Calculated properties

Q: What does r2SCAN+rVV10 give for a single Cu adatom on Mg(0001)?
A: The distance to the nearest Mg atom (at the easiest hop's saddle) is 2.47 Å, the height above the clean surface's outermost atom (at the easiest hop's saddle) is 1.52 Å and the magnitude of its Hirshfeld spin moment (at the easiest hop's saddle) is 0.00 μB.

Task: estimate the rev-vdW-DF2 result for the band of the antisymmetric Mo-Cl stretch of Cl bonded to Mo (one mode per cell) at the reacting site after the step O-MoCl4* + H2O → O-MoCl3(OH)* + HCl (earlier: MoCl5 binds at O-H and loses Cl as HCl) on low-cristobalite SiO2(101) (single-silanol coverage: 4.9 nm⁻²) (lateral cell size 1.6 nm²) (remark: the product may have lower forms).
Answer: mean length of the stretching bonds 2.285 Å

Task: estimate the HSE06 on r2SCAN geometries result for an In atom (bonded to 5 O; 3.20 Å from the defect) at interstitial H (charge -1; as H on metal; nearest metals Zn at 1.6 Å, In at 1.8 Å, In at 3.0 Å, Ga at 3.2 Å and In at 3.2 Å) in a-InGaZnO (In:Ga:Zn = 4:1:1) (remark: such values missed their lab check, which had only other elements; a learned potential made the glass; usually not the lowest form at this charge; the sign means little, as η is near 1).
Answer: quadrupole coupling C_Q of ¹¹⁵In 267 MHz

Q: What does CCSD(T)//ωB97X-D3(BJ) give for O⁻ formation from gaseous RuO2I by electron-induced ion-pair dissociation, leaving RuOI⁺ (remark: not checked against measurements; some of this molecule's thresholds have a large triples correction; a ground state's spin is unsure)?
A: The thermochemical threshold energy at 0 K is 12.66 eV.

Q: What does r2SCAN+rVV10//rev-vdW-DF2 give for the reaction Ru(cyclo[C(CH2CH2)CHCHCHCH])(dmpd)* → Ru(dmpd)* + cyclo[C(CH2CH2)CHCHCHCH]* on Ru(10-11) (dmpd: 2,4-dimethylpentadienyl) (remark: this method puts whole depositions too far uphill)?
A: The reaction energy (each species adsorbed separately) is -0.28 eV.

Q: What does HSE06 on r2SCAN geometries give for an O atom (bonded to 3 In; 3.04 Å from the defect) at an O vacancy (charge +2; the missing O was bonded to 4 In; nearest metals In at 2.1 Å, In at 2.2 Å, In at 2.9 Å, In at 3.0 Å and In at 3.9 Å) in amorphous In2O3 (remark: such values missed their lab check; a learned potential made the glass)?
A: The quadrupole coupling C_Q of ¹⁷O is 5.63 MHz.

Q: What does ωB97X-D3(BJ) give for gaseous SiCl3(NH3)⁺ (singlet, cation of: amminetrichlorosilicon)?
A: The Hirshfeld charge on the Si atom is 0.44 e, the Hirshfeld charge on each Cl atom is 0.01 e and the Hirshfeld charge on the ammine ligand is 0.53 e.

Task: estimate the transition-state theory on rev-vdW-DF2//r2SCAN+rVV10 result for (cyclopentadienyl)tris(dimethylamido)hafnium adsorbed on a full inhibitor layer of hexafluoroacetylacetone (enol) (bound by Hhfac + OH* → C5HO2F6* + H2O; 2.5 per nm²), less one molecule per cell, on amorphous HfO2 with 6.7 OH per nm² (1.19 nm² cell) (remark: not checked against measurements; one patch of a glass that a learned potential made; the reference layer relaxed to a lower form; with estimated vibrations).
Answer: Arrhenius activation energy of molecular desorption (250 °C) 0.70 eV, log10 of the rate constant of molecular desorption in s⁻¹ (150 °C) 10.7 and log10 of the rate constant of molecular desorption in s⁻¹ (250 °C) 12.3

Task: estimate the B2GP-PLYP-D3(BJ)//ωB97X-D3(BJ) result for the gas-phase dissociative electron attachment e⁻ + SiF3(NHMe) → SiF3⁻ + NHMe (remark: not checked against measurements).
Answer: thermochemical threshold energy at 0 K 2.45 eV

Task: estimate the DFT-r2SCAN result for an O atom (bonded to 1 In, 1 Ga and 2 Zn; 2.88 Å from the defect) at an O vacancy holding one H (charge +1; as H on metal; the missing O was bonded to 1 In, 1 Ga and 2 Zn; nearest metals Zn at 2.0 Å, Zn at 2.0 Å, In at 2.2 Å, Ga at 2.5 Å and Zn at 3.4 Å) in a-InGaZnO (In:Ga:Zn = 1:1:2) (remark: not checked against measurements; a learned potential made the glass; without the cell's charged background, about 0.2 eV higher per unit of positive charge; with the core hole its sign may differ).
Answer: initial-state O 1s binding-energy shift (relative to its element's mean in the defect-free film) 0.98 eV and initial-state O 1s binding-energy shift (relative to the same atom without the defect) 0.26 eV

Task: estimate the HSE06 on r2SCAN geometries result for an In atom (bonded to 5 O and 1 H; to 6 O without the defect; 1.85 Å from the defect) at an O vacancy holding two H (charge 0; as two H on metals; the missing O was bonded to 1 In and 2 Ga; nearest metals Ga at 1.8 Å, In at 2.1 Å, Ga at 2.5 Å, Zn at 3.3 Å and Ga at 3.4 Å) in amorphous In-Ga-Zn oxide (In:Ga:Zn = 2:3:1) (remark: such values missed their lab check, which had only other elements; a learned potential made the glass).
Answer: quadrupole coupling C_Q of ¹¹⁵In 201 MHz

Task: estimate the DFT-r2SCAN result for Mg-substituted polar orthorhombic ZrO2 with Mg on 3.12% of cation sites and 1.56% of the O sites vacant to compensate it ((111) film, +3% biaxial strain, Zr31MgO63 SQS cell, single domain, axis 1 = long axis, axis 3 ∥ P (fluorite reference)) (remark: not checked against measurements; the polar phase is strongly distorted).
Answer: elastic constant C44 59 GPa, elastic constant C55 12 GPa and elastic constant C66 63 GPa

Q: What does transition-state theory on r2SCAN+rVV10 give for the reaction [CHO2]* + MoO2Cl2 → Cl* + [CHO2]MoO2Cl* at a full inhibitor layer of HCOOH (bound by HCOOH → CHO2* + ½ H2; 5.6 per nm²), less one molecule per cell, on pristine TiN(100) (in-plane cell area 1.78 nm², pressure of the gas 10 Pa) (remark: not checked against measurements; the product can fall back, so it assumes a further step that takes 1 s; with estimated vibrations)?
A: The log10 of the net rate per site in s⁻¹, ignoring competing reactions (250 °C) is -7.4, the log10 of the net rate per site in s⁻¹, ignoring competing reactions (400 °C) is -5.6 and the log10 of the net rate per site in s⁻¹, ignoring competing reactions (550 °C) is -5.1.

Q: What does ωB97M-V//ωB97X-D3(BJ) give for the reaction W(OH)2⁺(g) → W(OH)⁺(g) + OH(g) (remark: not checked against measurements)?
A: The dissociation energy at 0 K is 5.71 eV.

Task: estimate the RPBE result for 6-atom Cu cluster on the Cu(100) surface (lowest-energy structure found, unreacted with the surface) (remark: the same calculation in r2SCAN+rVV10 missed its lab check; a larger cell may hold a lower, longer shape).
Answer: binding energy per atom against isolated adatoms (positive if bound) 0.30 eV, energy to detach one atom as an isolated adatom 0.46 eV, energy per atom relative to the bulk metal 0.25 eV, binding energy per atom against free atoms (positive if bound) 2.79 eV, energy to split into adsorbed clusters of 4 and 2 atoms 0.46 eV and energy to split into adsorbed clusters of 3 and 3 atoms 0.51 eV

Q: What does transition-state theory on ωB97M-V//PBE0-D3(BJ) with Lindemann falloff give for the gas-phase reaction Al(CH3CH(CH2)CH3)Cl2 → AlHCl2 + CH3C(CH2)CH3 (remark: this method missed its lab check on main-group rates)?
A: The log10 of the rate constant in s⁻¹ (300 °C, in 100 Pa of N2) is 1.2.

Task: estimate the DFT-HSE06 result for the point defect v_O in m-zirconia (3-coordinate O site, mean O–Zr bond length 2.09 Å, spin-only moments 0 μB (charge +2) and 1 μB (charge +1)) (remark: the host also self-traps holes; such values missed their lab check).
Answer: emission width at 0 K (hole capture at charge +1) 0.54 eV

Q: What does DFT-HSE06 give for a nearest-neighbor v_C–v_C pair in beta-silicon carbide (3C polytype, charge +1, spin 1/2, about Cs symmetry, nucleus: Si with 4 C at 1.88 to 1.89 Å, 3.05 Å from the atom with the most spin, mean of 2 alike)?
A: The net spin on the atom (in its Voronoi cell) is 0.014 electrons, the net s spin on the atom (in its PAW sphere) is 0.002 electrons, the net p spin on the atom (in its PAW sphere) is 0.006 electrons and the net d spin on the atom (in its PAW sphere) is 0.003 electrons.

Q: What does HISS give for H interstitial in amorphous In-Zn-O (In:Zn = 5:1) (174-atom supercell, sample 1, E_F at the CBM, referenced to ½H2) (remark: a learned potential made the glass; not checked against measurements; includes a lasting rearrangement of the glass)?
A: The formation energy at the most stable site (charge -1, as a hydroxyl beside two trapped electrons) is -0.06 eV.

Q: What does HSE06 ΔSCF on r2SCAN+rVV10 geometries give for a C atom (in C9H21O3Ti; bonded to 3 H and C; one of 6 alike) of the adsorbed product of the step O-H* + Ti(OiPr)4 → O-Ti(OiPr)3* + iPrOH on hydroxylated anatase TiO2(001) slab with 4.7 terminally bound OH per nm² of surface (θ = 0.78 nm⁻²) (remark: not checked against measurements; the real surface's full reconstruction is left out; the product may have lower forms)?
A: The core-level C 1s binding-energy shift (relative to C bonded to 3 H and C in gaseous Ti(OiPr)4) is -0.47 eV.

Q: What does DFT-PBEsol give for polar orthorhombic (Pca21) HfO2 with Cr on 12.5% of the cation sites and compensating vacancies on 3.12% of the O sites (stress-free, one quasi-random Hf28Cr4O62 cell)?
A: The mean static permittivity (at fixed strain) is 22.1, the static permittivity along the long axis a (at fixed strain) is 20.4, the static permittivity along b (at fixed strain) is 22.8 and the static permittivity along the polar axis c (at fixed strain) is 23.1.

Q: What does r2SCAN-D4//ωB97X-D3(BJ) give for the gas-phase dissociation InCl2(dmp) → InCl(dmp) + Cl (dmp: 3-dimethylaminopropyl) (remark: not checked against measurements)?
A: The bond dissociation energy at 0 K is 4.14 eV.

Q: What does detailed balance with unit sticking on r2SCAN+rVV10//rev-vdW-DF2 give for CH3NH2 adsorbed on Ni/Si-terminated NiSi(111) (remark: the same calculation in rev-vdW-DF2 missed its lab check on binding energies)?
A: The log10 of the desorption rate constant in s⁻¹ (200 °C) is -0.3, the log10 of the desorption rate constant in s⁻¹ (300 °C) is 2.6 and the log10 of the desorption rate constant in s⁻¹ (400 °C) is 4.6.

Q: What does HSE06 + Boltzmann transport with a constant mean free path give for rocksalt lutetium monotelluride (r2SCAN-relaxed structure) (remark: the same calculation in r2SCAN missed its lab check; without dispersion, so weakly bound layers or chains may lie too far apart; the lattice has imaginary phonons at 295 K in one or more functionals)?
A: The apparent carrier density from the size of the mean Hall coefficient at 295 K is 2.39 ×10²² cm⁻³ and the Hall mobility at 295 K per nm of mean free path is 2.28 cm²/(V s).

Q: What does HSE06+D3(BJ) give for a Se vacancy with added 2 F near the interface of amorphous HfO2 on monolayer WSe2 (1.6 Å into the monolayer WSe2 from interface 1) (remark: one site in one model)?
A: The net spin moment (charge state 0) is 0.00 μB.

Task: estimate the PBE0-D3(BJ)/SMD//B3LYP-D4 result for the aqueous cleavage of the Al-O bond of Al(OH)2(H2O)-OSi(OH)3 (a cluster model of a silicate of Al) by HF2⁻ (3 further explicit waters, etchant at 1 mol/L, a path on which the metal first binds the new group) (remark: this method missed its lab check; includes the metal's uptake of water; the metal may hold too few waters; forms with a further bridge, which can be much lower, were left out).
Answer: Gibbs energy of the third intermediate relative to the separated reactants (with the bond whole and a new group other than water on the metal, 25 °C) -44.1 kJ/mol and Gibbs energy of the product complex relative to the separated reactants (25 °C) -66.8 kJ/mol

Task: estimate the scalar-relativistic Hartree-Fock result for a pair of neutral H and Ag atoms in vacuum (lowest-lying state found, classical elastic scattering, repulsive part of the interaction, vs. relative kinetic energy) (remark: not checked against measurements).
Answer: momentum-transfer cross section (at 100 eV) 1.03 Å², momentum-transfer cross section (at 300 eV) 0.513 Å², momentum-transfer cross section (at 1000 eV) 0.188 Å² and momentum-transfer cross section (at 3000 eV) 0.0601 Å²

Task: estimate the r2SCAN on r2SCAN+rVV10 geometries result for an F atom (bonded to Si of the surface; accepting an H bond from F) of reacted NF3 (split into N2 (with N from the slab, with no bond to the surface), 2 × F (on Si) and HF (with H from the slab, with no bond to the surface)) on amorphous Si3N4 surface with 4.3 NH2 and 4.3 NH groups per nm² (θ = 0.86 nm⁻²) (remark: one small patch, and a learned potential made the glass; the surface is metastable, as it has a lower form; other products may be lower).
Answer: Bader charge of F (ground state) -0.86 e, Bader charge of F (with the core hole, counting its charge) -0.07 e and adsorbate's gain of Bader electrons with the core hole (which overstates the charge transfer) 0.16

Q: What does r2SCAN-D4//PBE0-D3(BJ) give for the gas-phase reaction Cu(acnac) → Cu + acnac (acnac: 4-methylamino-3-penten-2-onato) (remark: not checked against measurements)?
A: The bond dissociation enthalpy at 298 K is 348.3 kJ/mol.

Task: estimate the RPBE//r2SCAN+rVV10 result for the reaction Zr(NMe2)4 → C8H23N4Zr* + H* (by C-H scission; Zr(NMe2)4 = tetrakis(dimethylamido)zirconium) on Mo(110) (clean surface) (lateral cell area: 1.12 nm²) (remark: not checked against measurements).
Answer: reaction energy (from the separated reactants to the adsorbed products, with the surface annealed) -0.78 eV

Q: What does r2SCAN+rVV10 give for calcium- and hafnium-codoped wurtzite GaN, with 8.33% and 8.33% of cation sites occupied, respectively ((0001) film, equibiaxial strain +2%, one SQS realization (Ga40Ca4Hf4N48), single polarization domain)?
A: The clamped-ion piezoelectric constant e33 is -0.75 C/m², the internal-strain part of the piezoelectric constant e33 is 2.25 C/m² and the clamped-ion elastic constant C33 is 381 GPa.

Task: estimate the LAK on r2SCAN geometries result for an In atom (bonded to 5 O and 1 H; to 6 O without the defect; 2.37 Å from the defect) at an O vacancy holding one H (charge +1; as H on metal; the missing O was bonded to 4 In; nearest metals In at 2.2 Å, In at 2.3 Å, In at 2.4 Å, In at 2.5 Å and In at 3.7 Å) in amorphous In-Ga oxide (In:Ga = 1:1) (remark: such values missed their lab check, which had only other elements; a learned potential made the glass).
Answer: quadrupole coupling C_Q of ¹¹⁵In 282 MHz